Calculated properties

Ni3RhGa4 [R3]
functional: r2SCAN meta-GGA
bulk modulus: 170 GPa

TaNbSe3 [P21/m]
functional: r2SCAN meta-GGA
density: 8.24 g/cm³
energy above competing phases: 24 meV/atom
cohesive energy: 5.33 eV/atom
states at Fermi level: 0.32 per eV per atom

Ca8In3 [P-1, no. 2]
functional: r²SCAN+rVV10
formation energy: -0.42 eV per atom

ScSbS3 [Pnma, no. 62]
functional: r2SCAN meta-GGA
formation energy: -1.25 eV per atom

Co24Pt5 [I-43m, no. 217]
functional: r2SCAN meta-GGA
largest atomic moment: 2.02 μB
magnetisation: 1.61 T
size of the spin polarisation at Fermi level: 71 %
lead of parallel spins over the best other order: 191 meV per magnetic atom

Fe3Al2 [R-3m]
functional: r2SCAN meta-GGA
mean energy of a set of vacancies: 2.08 eV

CF-type CaAl2O4
functional: r2SCAN meta-GGA
shear modulus: 137 GPa
Young's modulus: 337 GPa

FeCo4Al [C2/m, no. 12]
functional: r²SCAN+rVV10
density: 7.79 g/cm³
energy above competing phases: 60 meV/atom
cohesive energy: 4.97 eV/atom
states at Fermi level: 0.73 per eV per atom

Nb3B2 [P4/mbm], face: (2 0 1), rich: B
functional: r2SCAN meta-GGA
surface energy of the lowest termination of (201) at the B-rich limit: 2.95 J/m²

MgAs2O6 [P-31m, no. 162]
functional: r²SCAN+rVV10
shear modulus: 95 GPa
Young's modulus: 236 GPa

AgSnSe2(10-17) slab [R-3m, no. 166]
functional: RPBE
surface energy: 0.16 J/m²

Tl4SrCl6 [R-3c]
functional: HSE06 hybrid DFT
calculated least direct gap: 4.59 eV